Calculated properties

A neutral As vacancy in InAsO4 (Cmcm) (36-atom cell) was studied in r2SCAN+D3(BJ), where its net μ<sub>spin</sub> per cell equals 1 Bohr magnetons and its highest spin magnetic moment among all atomic sites equals 0.309 Bohr magnetons. Neutral B in an interstitial position in tetragonal Cr1 N1 Nb1 (P4/nmm, tetragonal) (24-atom cell) was studied in OFR2, where its density of states within about 0.4 eV of the Fermi energy equals 0.395 states/eV per atom. Within SevenNet-0+D3(BJ) (machine-learned potential), the (010) surface of LaO2 (Immm) (13.2 Å film) is found to have a surface formation energy of 0.72 J/m². Within DFT (r2SCAN), an O atom occupying a N lattice site in hexagonal As1 N2 Sb1 Ti4 (P-6m2, hexagonal) (1 in 8) is found to have a density of states within about 0.4 eV of the Fermi energy of 0.484 states/eV per atom.